Simulation summary

Q: What does r2SCAN give for AgRu2Y3 in P4/mmm?
A: The density of states at the Fermi level is 0.46 per eV per atom.

Task: estimate the r2SCAN result for AlRu4Hf5 in P4/mmm.
Answer: density of states at the Fermi level 0.48 per eV per atom